We ran HSE06 hybrid DFT on Sb on Si's site near the interface of Si4O5N2 on Si(001) (1.2 Å into the amorphous Si4O5N2 from interface 2, at a site bonded to 1 N + 3 O) (remark: one site in one model; this method missed its lab check) and found that its isotropic 121Sb hyperfine parameter at the most spin-polarized atom in charge state 0 is 3130.0 MHz.